First-principles data

gas-phase ligand exchange Rh(acac)3 + BH3 → RhH(acac)2 + BH2OC(CH3)(CHC(CH3)(O)), acac: acetylacetonate by ωB97M-V//ωB97X-D3(BJ) → Eckart tunnelling factor κ at 100 °C for the highest TS 1, Eckart tunnelling factor κ at 200 °C for the highest TS 1, Eckart tunnelling factor κ at 300 °C for the highest TS 1, Eckart tunnelling factor κ at 400 °C for the highest TS 1
low-density non-crystalline InGaZnO4 (mass density 4.75 g/cm³), O atom (bonded to 2 Ga and 1 Zn at 1.86 to 1.98 Å), defect-free, quenched sample 5 by HSE06 on r2SCAN geometries (remark: such values missed their lab check; a learned potential made the glass) → C_Q(¹⁷O) 4.40 MHz